crystal  case  theory  remark  principal ¹⁸¹Ta HFCC (lowest in magnitude) [MHz]  principal ¹⁸¹Ta HFCC (second largest in magnitude) [MHz]  principal ¹⁸¹Ta hyperfine coupling constant (largest in magnitude) [MHz]
ferroelectric orthorhombic HfO2  substitutional Ta on the Hf site adjacent to the H interstitial, charge -1, spin 1/2, about C1 symmetry, nucleus: Ta with 1 H at 1.82 Å and 7 O at 2.02 to 2.73 Å, part of the defect and with the most spin  DFT-HSE06  transition-metal guests' couplings missed their lab check; much of the isotropic part may be the PAW potential's error; the PAW potential made test molecules' isotropic parts too large; the electron may be partly the host's own; the orbital term is left out, and may be large; the isotropic part lacks core polarization; in a test radical the isotropic part was over 25% off the all-electron value  -236  -344  -447